We ran r2SCAN on Na2SiO3 in Cmc2_1, #36 and found that its electron effective mass m* is 0.48 m₀.